Task: estimate the DFT (PBEsol) result for Nb5Mo in Cmmm.
Answer: incompressibility 196 GPa

Task: estimate the PET-MAD-S 1.6 (machine-learned potential) result for TiRuAl2 in F-43m.
Answer: incompressibility 164 GPa

Task: estimate the PET-OMat-S (machine-learned potential) result for TiZnSb in P4/nmm.
Answer: incompressibility 75 GPa

Task: estimate the SevenNet-0 (machine-learned potential) result for Cu2TlBSe4 in I-4.
Answer: incompressibility 59 GPa

Q: What does PET-MAD-S 1.6 (machine-learned potential) give for CdHg3SeTe3 in R3m?
A: The incompressibility is 40 GPa.

Q: What does MACE-MPA-0 (machine-learned potential) give for Ag3Tl2BiO6 in C2/m?
A: The incompressibility is 86 GPa.

Task: estimate the DFT (PBEsol) result for V5Sn in Cmmm.
Answer: incompressibility 182 GPa

Q: What does GFN1-xTB (tight binding) give for W2Zr2S7Se in P3m1 (remark: doubtful: it relaxed to a cell whose proportions differ from the given one's by over 8%)?
A: The incompressibility is 57 GPa.

Task: estimate the MACE-MPA-0 (machine-learned potential) result for Ti4TaWAl6 in C2/m.
Answer: incompressibility 152 GPa

Q: What does rVV10 give for H2GaCl5 in P1?
A: The incompressibility is 9 GPa.

Task: estimate the PET-OMAD-S (machine-learned potential) result for Sn2CGe in I-42d.
Answer: incompressibility 80 GPa

Q: What does DFT-LDA give for VMo in Pm-3m?
A: The incompressibility is 258 GPa.